a mean-field microkinetic model on rev-vdW-DF2 (worse than guessing on published processes) predicts that thermal ALD of Ru on Ru(0001) from Ru(CO)5, then H2O (doses: 10 Pa for 2 s then 100 Pa for 10 s, with 5 s purges) (remark: this model missed its lab check; the model has no sink for the precursor's carbon, so any that stays limits growth; unlimited, CVD-like growth from an endless supply of gas) has a net Ru growth per cycle (100 °C) of 2.8 atoms/nm².